Bi2Ca4O in I4/mmm, no. 139
functional: r2SCAN
magnetic moment: 0.0 Bohr magnetons per atom

ordered W0.75Mo0.25B in Pmm2, no. 25
functional: r2SCAN
magnetic moment: 0.0 Bohr magnetons per atom

CsV(SO4)2 in P-3
functional: r2SCAN+U fit to orders, Monte Carlo
Curie temperature from energy mapping: 2 K

Ir2Y3Er4Po2 in Imm2, no. 44, element: F
functional: r2SCAN
remark: 4f levels left out
computed bandgap of the F-filled structure: 0.00 eV

BeRuCoNb in F-43m, no. 216
functional: r2SCAN
computed E_gap: 0.0 eV

Na3CrP2O8 in C2/m, no. 12
functional: r2SCAN
ρ_calc: 3.32 g/cm^3
E_compound − E_competing phases: -9 meV/atom
cohesion energy: 5.04 eV/atom

He2NiO2 in R-3m, no. 166
functional: r2SCAN+rVV10
incompressibility: 26 GPa

Ir2RhW2B5 in Imm2, no. 44
functional: r2SCAN
cell volume per atom: 11 A^3/atom